First-principles data

r²SCAN+rVV10 run on Mg2In2Te5 [C2], no spin finished: formation enthalpy = -0.69 eV/atom
r²SCAN run on AcCu₃ intermetallic [P6₃/mmc, no. 194] finished: formation enthalpy = -0.06 eV/atom
GGA-PBEsol run on Sc₄Sn₃ intermetallic [I-43d, no. 220] finished: formation enthalpy = -0.70 eV/atom
r²SCAN run on marcasite-type ruthenium ditelluride, spin-paired calculation finished: formation enthalpy = -0.40 eV/atom [measured: RuTe2 (pyrite type, Pa-3): formation enthalpy -179 kJ/mol (298 K)]
r²SCAN+rVV10 run on ZnAlSbTe [Pmn2₁, no. 31] finished: formation enthalpy = -0.37 eV/atom
r²SCAN run on 6H-SiC [P63mc] finished: formation enthalpy = -0.30 eV/atom [measured: formation enthalpy -65.2 kJ/mol, or -0.338 eV/atom (6H, 298 K)]
r²SCAN run on ullmannite-type IrSbSe [P213] finished: formation enthalpy = -0.54 eV/atom
r²SCAN run on yttrium bismuth ruthenium oxide (YBiRu₂O₇) [Imma, no. 74] finished: formation enthalpy = -1.84 eV/atom
r²SCAN run on Mg₂Pd₅Cu intermetallic [Pbam, no. 55] finished: formation enthalpy = -0.47 eV/atom
r²SCAN+rVV10 run on magnesium cadmium telluride (MgCd₃Te₄) [P-4m2, no. 115] finished: formation enthalpy = -0.64 eV/atom
r²SCAN run on Co₄Pd₅ intermetallic [I4/mmm, no. 139] finished: formation enthalpy = 0.02 eV/atom
r²SCAN run on titanium niobium carbide (TiNb₄C₄) [C2/m, no. 12] finished: formation enthalpy = -0.75 eV/atom
GGA-PBEsol run on L12 Pd3Sn [Pm-3m] finished: formation enthalpy = -0.54 eV/atom
r²SCAN run on manganese iron silicide (Mn₂FeSi) [F-43m, no. 216] finished: formation enthalpy = -0.22 eV/atom
r²SCAN run on Mo5GeB2 [I4/mcm] finished: formation enthalpy = -0.32 eV/atom
r²SCAN run on LaFe₃Al₂ intermetallic [Cmmm, no. 65] finished: formation enthalpy = -0.16 eV/atom
r²SCAN run on lanthanum nickel germanide (La₂Ni₃Ge) [R-3m, no. 166] finished: formation enthalpy = -0.38 eV/atom
r²SCAN+rVV10 run on Be₂GeSiN₄ [Pc, no. 7] finished: formation enthalpy = -1.13 eV/atom
r²SCAN run on Y2Ir3Al [R-3m] finished: formation enthalpy = -0.98 eV/atom
r²SCAN run on Hf2Zr2Al3 [P6/mmm] finished: formation enthalpy = -0.49 eV/atom
r²SCAN+rVV10 run on lithium magnesium germanide (Li₁₅Mg₄Ge) [P4/mmm, no. 123] finished: formation enthalpy = -0.08 eV/atom
r²SCAN run on cadmium orthosilicate [R-3, no. 148] finished: formation enthalpy = -2.01 eV/atom
OFR2 run on alpha-MnAs [P63/mmc] finished: formation enthalpy = -0.32 eV/atom [measured: formation enthalpy -57.7 kJ/mol (NiAs type, 298 K)]
HSE run on palladium indium vanadium oxide (PdIn₇V₈O₃₂) [P-1, no. 2] finished: formation enthalpy = -2.04 eV/atom
r²SCAN run on Sc5Hf5Ge6 [Amm2] finished: formation enthalpy = -0.81 eV/atom
r²SCAN run on KTi₂As₂O [P4/mmm, no. 123], spin-paired calculation finished: formation enthalpy = -1.53 eV/atom
r²SCAN+rVV10 run on V₂P₄S₁₃ [P-1, no. 2] finished: formation enthalpy = -0.52 eV/atom
r²SCAN+U run on Sr₁₅Cu₈MgIr₈O₄₈ [P1, no. 1] finished: formation enthalpy = -1.87 eV/atom
B3LYP run on rock-salt MgSe [Fm-3m] finished: formation enthalpy = -1.46 eV/atom [measured: formation enthalpy -272.3 kJ/mol (rocksalt, 298 K)]
r²SCAN run on arsenopyrite-type FeAsSe finished: formation enthalpy = -0.20 eV/atom
HSE run on ZnMn2S4 [I41/amd] finished: formation enthalpy = -0.81 eV/atom
r²SCAN run on TiMnPt₂ intermetallic [P4/mmm, no. 123] finished: formation enthalpy = -0.86 eV/atom